Calculated properties

| Crystal | Case | Method | Remark | E<sub>vac</sub> − E<sub>VBM</sub> [eV] |
|---|---|---|---|---|
| W<sub>2</sub>MoTe<sub>2</sub>SSe<sub>3</sub> | free-standing 2D crystal | PBE | doubtful | 4.94 |